DFT results

compound & space group & method & result & measured \\
\hline
HfIrAu & P63/mmc & PBE & density 17.61 g/cm³; cohesive energy 6.17 eV/atom; states at Fermi level 0.54 per eV per atom & - \\
La3Cu3As4 & C2/m & r2SCAN+rVV10 & density 6.85 g/cm³; energy above competing phases 42 meV/atom; cohesive energy 4.83 eV/atom; states at Fermi level 0.06 per eV per atom & - \\
La4BiO4I & C2/m & r2SCAN+rVV10 & density 6.96 g/cm³; energy above competing phases -46 meV/atom; cohesive energy 6.35 eV/atom & - \\
KLaTe2 & P63/mmc & PBE & density 4.52 g/cm³; energy above competing phases 7 meV/atom; cohesive energy 3.98 eV/atom & - \\
AlBO3 & P6322 & r²SCAN & density 3.53 g/cm³; energy above competing phases 102 meV/atom; cohesive energy 6.52 eV/atom & - \\
monoclinic GaAlO3 & - & PBE & density 4.71 g/cm³; energy above competing phases -4 meV/atom; cohesive energy 5.49 eV/atom & - \\
LiLuF4 & I41/a & r²SCAN & density 6.20 g/cm³; energy above competing phases -21 meV/atom & density = 6.186 g/cm³ (scheelite, 300 K) \\
MgFeMo2O8 & P1 & r2SCAN+U & density 4.28 g/cm³; energy above competing phases 36 meV/atom & - \\
RbLiS & P213 & r²SCAN & density 2.75 g/cm³; cohesive energy 3.10 eV/atom & - \\
NaSr3RuO6 & R-3c & r²SCAN & density 5.20 g/cm³; energy above competing phases -86 meV/atom; cohesive energy 5.14 eV/atom & - \\
NaHgTl2 & P4/mmm & r²SCAN & density 9.77 g/cm³; energy above competing phases 27 meV/atom; cohesive energy 1.55 eV/atom; states at Fermi level 0.41 per eV per atom & - \\
BiCrO4 & I41/a & r2SCAN+U & density 7.13 g/cm³; energy above competing phases 62 meV/atom; states at Fermi level 0.06 per eV per atom & - \\